Simulation summary

SevenNet-0 (machine-learned potential) predicts that In$_4$NPAs$_2$ (P3m1, #156) has a bulk modulus B of 51 GPa.

DFT (PBEsol) gives Ag$_5$Sn (R32, #155) (+3.6% equibiaxial strain in (10$\bar{1}$0), other strain components zero) a DOS near E$_F$ (about ±0.2 eV) of 0.275 states/eV per atom, a ΔE vs. the undeformed cell of 29.67 meV per atom and an avg. in-plane stress (+ = tension) of 6.773 GPa.

SevenNet-0 (machine-learned potential) gives Sm$_3$YO$_4$Br$_4$ (I4mm, #107) (remark: doubtful: it relaxed to a cell whose proportions differ from the given one's by over 8%) a bulk modulus B of 23 GPa.

RPA@r²SCAN gives Sr$_2$CaMgO$_4$ (I$\bar{4}$m2, #119) an E$_{form}$ of -2.94 eV atom⁻¹.